Crystal & Case & Method & Minimum energy found with respect to the nearest pair for charge -2 and defect–defect distance 4.36 Å [eV] \\
\hline
4H-SiC & aluminum-aluminum pair (Al$_\text{Si}$–Al$_\text{Si}$) & r²SCAN & -0.19 \\